DFT results

Sn migration by the interstitial mechanism in HfO2 [Pca21] (path: the lowest for long-range travel along one line, charge +4) was studied in PBEsol (remark: depends on the cell's size; not checked against measurements), where its lowest principal value of the saddle's elastic dipole less the ground state's orientation average (positive if it expands the crystal) equals -20.5 eV, its middle principal value of the saddle's elastic dipole less the ground state's orientation average (positive if it expands the crystal) equals -2.7 eV and its highest principal value of the saddle's elastic dipole less the ground state's orientation average (positive if it expands the crystal) equals 16.6 eV. Within PBEsol, magnesium hopping between interstitial positions in 3C-SiC [F-43m, cubic] (path: the lowest for long-range travel, charge +2) (remark: not checked against measurements) is found to have a lowest principal value of the saddle's elastic dipole less the ground state's orientation average (positive if it expands the crystal) of -10.7 eV, a middle principal value of the saddle's elastic dipole less the ground state's orientation average (positive if it expands the crystal) of 8.5 eV and a highest principal value of the saddle's elastic dipole less the ground state's orientation average (positive if it expands the crystal) of 8.5 eV. Within HSE06, Na migration by the vacancy mechanism in wurtzite ZnO [P63mc] (path: the lowest for long-range travel within one plane, on Zn's site, paired with a vacancy of Zn, charge -3) (remark: the pair may not be bound; a rival form or path lies close; not checked against measurements) is found to have a lowest principal value of the saddle's elastic dipole less the ground state's orientation average (positive if it expands the crystal) of -10.0 eV, a middle principal value of the saddle's elastic dipole less the ground state's orientation average (positive if it expands the crystal) of -3.0 eV and a highest principal value of the saddle's elastic dipole less the ground state's orientation average (positive if it expands the crystal) of 0.1 eV. F migration by the vacancy mechanism in wurtzite GaN [P63mc] (path: the lowest for long-range travel within one plane, on N's site, paired with a vacancy of N, charge +3) was studied in HSE06 (remark: the pair may not be bound; a rival form or path lies close; not checked against measurements), where its lowest principal value of the saddle's elastic dipole less the ground state's orientation average (positive if it expands the crystal) equals -0.1 eV, its middle principal value of the saddle's elastic dipole less the ground state's orientation average (positive if it expands the crystal) equals 5.1 eV and its highest principal value of the saddle's elastic dipole less the ground state's orientation average (positive if it expands the crystal) equals 12.9 eV. Fluorine hopping between interstitial positions in cubic diamond (C) (path: the lowest for long-range travel, charge +1) was studied in r²SCAN (remark: a change of spin could lower the barrier; this method missed its lab check), where its lowest principal value of the saddle's elastic dipole less the ground state's orientation average (positive if it expands the crystal) equals -17.0 eV, its middle principal value of the saddle's elastic dipole less the ground state's orientation average (positive if it expands the crystal) equals 12.0 eV and its highest principal value of the saddle's elastic dipole less the ground state's orientation average (positive if it expands the crystal) equals 18.9 eV. Within HSE06, the zirconium–vacancy pair moving on the indium sublattice in bixbyite In2O3 (path: the lowest for long-range travel, charge -2) (remark: a rival form or path lies close; not checked against measurements) is found to have a lowest principal value of the saddle's elastic dipole less the ground state's orientation average (positive if it expands the crystal) of -12.0 eV, a middle principal value of the saddle's elastic dipole less the ground state's orientation average (positive if it expands the crystal) of 1.6 eV and a highest principal value of the saddle's elastic dipole less the ground state's orientation average (positive if it expands the crystal) of 4.7 eV. Within r²SCAN, the germanium–vacancy pair moving on the gallium sublattice in β-Ga2O3 [C2/m, monoclinic] (path: the lowest for long-range travel along one line, charge -2) (remark: not checked against measurements) is found to have a lowest principal value of the saddle's elastic dipole less the ground state's orientation average (positive if it expands the crystal) of -10.4 eV, a middle principal value of the saddle's elastic dipole less the ground state's orientation average (positive if it expands the crystal) of -4.0 eV and a highest principal value of the saddle's elastic dipole less the ground state's orientation average (positive if it expands the crystal) of 8.6 eV. Within r²SCAN, boron hopping between interstitial positions in rock-salt TiN [Fm-3m, cubic] (path: the lowest for long-range travel) (remark: a rival form or path lies close; not checked against measurements) is found to have a lowest principal value of the saddle's elastic dipole less the ground state's orientation average (positive if it expands the crystal) of -2.8 eV, a middle principal value of the saddle's elastic dipole less the ground state's orientation average (positive if it expands the crystal) of -2.7 eV and a highest principal value of the saddle's elastic dipole less the ground state's orientation average (positive if it expands the crystal) of 16.1 eV. Within HSE06, the chlorine–vacancy pair moving on the oxygen sublattice in alpha-Al2O3 [R-3c, rhombohedral] (path: the lowest for long-range travel, charge +3) (remark: a rival form or path lies close; the pair may not be bound; not checked against measurements) is found to have a lowest principal value of the saddle's elastic dipole less the ground state's orientation average (positive if it expands the crystal) of -5.1 eV, a middle principal value of the saddle's elastic dipole less the ground state's orientation average (positive if it expands the crystal) of 13.1 eV and a highest principal value of the saddle's elastic dipole less the ground state's orientation average (positive if it expands the crystal) of 14.5 eV. Al migration by the vacancy mechanism in Rh [Fm-3m] (path: the lowest for long-range travel, on Rh's site, paired with a vacancy of Rh) was studied in RPBE (remark: a rival form or path lies close; the same calculation in PBEsol missed its lab check), where its lowest principal value of the saddle's elastic dipole less the ground state's orientation average (positive if it expands the crystal) equals 0.2 eV, its middle principal value of the saddle's elastic dipole less the ground state's orientation average (positive if it expands the crystal) equals 0.2 eV and its highest principal value of the saddle's elastic dipole less the ground state's orientation average (positive if it expands the crystal) equals 9.9 eV. Platinum hopping between interstitial positions in β-Si3N4 (path: the lowest for long-range travel along one line, charge 0) was studied in PBEsol (remark: not checked against measurements), where its lowest principal value of the saddle's elastic dipole less the ground state's orientation average (positive if it expands the crystal) equals -8.9 eV, its middle principal value of the saddle's elastic dipole less the ground state's orientation average (positive if it expands the crystal) equals -0.9 eV and its highest principal value of the saddle's elastic dipole less the ground state's orientation average (positive if it expands the crystal) equals 7.6 eV. Within HSE06, Sc migration by the vacancy mechanism in wurtzite AlN [P63mc] (path: the lowest for long-range travel within one plane, on Al's site, paired with a vacancy of Al, charge -3) (remark: a rival form or path lies close; not checked against measurements) is found to have a lowest principal value of the saddle's elastic dipole less the ground state's orientation average (positive if it expands the crystal) of -14.8 eV, a middle principal value of the saddle's elastic dipole less the ground state's orientation average (positive if it expands the crystal) of 0.6 eV and a highest principal value of the saddle's elastic dipole less the ground state's orientation average (positive if it expands the crystal) of 9.2 eV. Helium hopping between interstitial positions in cubic Mo [Im-3m, cubic] (path: the lowest for long-range travel) was studied in RPBE (remark: the same calculation in PBEsol missed its lab check), where its lowest principal value of the saddle's elastic dipole less the ground state's orientation average (positive if it expands the crystal) equals -1.1 eV, its middle principal value of the saddle's elastic dipole less the ground state's orientation average (positive if it expands the crystal) equals 1.1 eV and its highest principal value of the saddle's elastic dipole less the ground state's orientation average (positive if it expands the crystal) equals 1.2 eV. He migration by the interstitial mechanism in HfZrO4 [Pc] (an ordered alloy, path: the lowest for long-range travel within one plane, charge 0) was studied in HSE06 (remark: a rival form or path lies close; not checked against measurements), where its lowest principal value of the saddle's elastic dipole less the ground state's orientation average (positive if it expands the crystal) equals -9.5 eV, its middle principal value of the saddle's elastic dipole less the ground state's orientation average (positive if it expands the crystal) equals -2.0 eV and its highest principal value of the saddle's elastic dipole less the ground state's orientation average (positive if it expands the crystal) equals 3.7 eV. Within r²SCAN, Cl migration by the interstitial mechanism in diamond cubic Si [Fd-3m] (path: the lowest for long-range travel, charge +1) (remark: this method missed its lab check) is found to have a lowest principal value of the saddle's elastic dipole less the ground state's orientation average (positive if it expands the crystal) of -3.7 eV, a middle principal value of the saddle's elastic dipole less the ground state's orientation average (positive if it expands the crystal) of 0.3 eV and a highest principal value of the saddle's elastic dipole less the ground state's orientation average (positive if it expands the crystal) of 8.2 eV. Mg migration by the interstitial mechanism in BN [F-43m] (path: the lowest for long-range travel, charge +2) was studied in r²SCAN (remark: not checked against measurements), where its lowest principal value of the saddle's elastic dipole less the ground state's orientation average (positive if it expands the crystal) equals -19.6 eV, its middle principal value of the saddle's elastic dipole less the ground state's orientation average (positive if it expands the crystal) equals 23.0 eV and its highest principal value of the saddle's elastic dipole less the ground state's orientation average (positive if it expands the crystal) equals 23.0 eV.